Computed values

## cubic HfC (No. 225), Ni impurity, rich limits set by the pure elements or spontaneous vacancies, ignoring other compounds
PBEsol on r2SCAN geometries results
remark: the same calculation in r2SCAN missed its lab check; this route is in doubt
Hf-rich equilibrium activation enthalpy of diffusion via V_Hf, with its most stable site as the zero of energy: 13.64 eV
activation energy for Hf-vacancy-mediated diffusion at equilibrium under C-rich conditions, referenced to the most stable site: 9.99 eV